Computed values

## ZrMn<sub>2</sub> intermetallic [I4/mmm, #139]
PET-OMat-S (machine-learned potential) results
lowest zone-center optical phonon frequency (negative if imaginary): 136.5 1/cm

## zinc oxide [P3m1, #156]
DFT-PBEsol results
lowest zone-center optical phonon frequency (negative if imaginary): 30.13 1/cm

## RbLaO<sub>2</sub> (rubidium lanthanum oxide) [R3m, #160]
DFT-r2SCAN results
lowest zone-center optical phonon frequency (negative if imaginary): 53.54 1/cm
κ<sub>l</sub>,avg (300 K): 4.583 W/m-K
phonon thermal conductivity perpendicular to the c-axis at 300 K: 5.483 W/m-K
c-axis component of the lattice thermal conductivity tensor at 300 K: 2.784 W/m-K
κ<sub>l</sub>,avg (300 K, no isotope scattering): 4.595 W/m-K

## TiGaB (titanium gallium boride) [P-6m2, #187]
DFT-HSE06 results
lowest zone-center optical phonon frequency (negative if imaginary): -63.06 1/cm

## Cs<sub>2</sub>AuAs (cesium gold arsenide) [Cmcm, #63]
PET-MAD-S 1.6 (machine-learned potential) results
lowest zone-center optical phonon frequency (negative if imaginary): 34.21 1/cm

## Li<sub>3</sub>Tl intermetallic [Fm-3m, #225], -0.5% biaxial strain in the (111) plane
PET-OMAD-S (machine-learned potential) results
lowest zone-center optical phonon frequency (negative if imaginary): 185.3 1/cm

## S<sub>4</sub>SeSn<sub>5</sub> [R-3m, #166]
PET-OMAD-S (machine-learned potential) results
lowest zone-center optical phonon frequency (negative if imaginary): 34.51 1/cm

## GdCuMnGe<sub>2</sub> (gadolinium copper manganese germanide) [I-4m2, #119], -2.4% biaxial strain in the (100) plane
SevenNet-l3i5 (machine-learned potential) results
lowest zone-center optical phonon frequency (negative if imaginary): 82.32 1/cm

## lithium aluminum selenide [R-3m, #166]
BEEF-vdW results
lowest zone-center optical phonon frequency (negative if imaginary): 100.1 1/cm

## LuY3Ag2 [P4/mmm]
DFT-PBEsol results
lowest zone-center optical phonon frequency (negative if imaginary): 60.48 1/cm
basal-plane ρ<sub>e</sub>-ph at 300 K: 28.75 uOhm cm
c-axis electron-phonon resistivity at 300 K: 133.3 uOhm cm
EPC constant λ: 0.377
electronic mean free path ℓ at 300 K: 4.144 nm

## CsKNaSb [P-3m1]
DFT-HSE06 results
lowest zone-center optical phonon frequency (negative if imaginary): 34.58 1/cm

## 3R-CuLaO<sub>2</sub>, +3% uniaxial strain along [11-20]
MACE-MPA-0 (machine-learned potential) results
lowest zone-center optical phonon frequency (negative if imaginary): 106.5 1/cm

## 1T-vanadium diselenide, +4.5% shear strain between [1-100] and [11-20]
BEEF-vdW results
lowest zone-center optical phonon frequency (negative if imaginary): 133.4 1/cm

## Y<sub>2</sub>LuAlO (yttrium lutetium aluminum oxide) [P4/mmm, #123], at 15 GPa
DFT-HSE06 results
lowest zone-center optical phonon frequency (negative if imaginary): 138.6 1/cm

## AlAs<sub>2</sub>Ga<sub>2</sub>P [I-4m2, #119]
BEEF-vdW results
lowest zone-center optical phonon frequency (negative if imaginary): 82.25 1/cm

## Br<sub>2</sub>GaI [C2/m, #12], at 2 GPa
DFT (LDA) results
lowest zone-center optical phonon frequency (negative if imaginary): 10.76 1/cm

## Kr [Pm-3n], at 6 GPa
DFT (LDA) results
lowest zone-center optical phonon frequency (negative if imaginary): 41.92 1/cm

## CaMgPt<sub>2</sub>O<sub>6</sub> (calcium magnesium platinum oxide) [R3, #146]
DFT-r2SCAN results
lowest zone-center optical phonon frequency (negative if imaginary): 173.4 1/cm
relative permittivity ε<sub>r</sub> (electronic contribution, averaged over directions): 9.221
orientationally averaged refractive index in the long-wavelength limit: 3.037

## Ta5Cr [C2/m], +1% uniaxial strain along [001]
PET-OMat-S (machine-learned potential) results
lowest zone-center optical phonon frequency (negative if imaginary): 88.68 1/cm

## MnFe<sub>2</sub>Ni intermetallic [P4/mmm, #123], at 2.5 GPa
DFT-PBEsol results
remark: doubtful
lowest zone-center optical phonon frequency (negative if imaginary): 191.5 1/cm

## La2AsSb [P4/mmm]
PET-OMat-S (machine-learned potential) results
lowest zone-center optical phonon frequency (negative if imaginary): 61.26 1/cm

## InCrO<sub>2</sub> (indium chromium oxide) [R-3m, #166], +1.5% biaxial strain in the (11-20) plane
MACE-MPA-0 (machine-learned potential) results
lowest zone-center optical phonon frequency (negative if imaginary): -46.16 1/cm

## Ta2MnVPt4 [Cmmm]
SevenNet-l3i5 (machine-learned potential) results
lowest zone-center optical phonon frequency (negative if imaginary): 37.99 1/cm

## TiNbRu<sub>2</sub> intermetallic [P4/mmm, #123], +2.4% shear strain between [100] and [001]
HSE12 results
lowest zone-center optical phonon frequency (negative if imaginary): 139.1 1/cm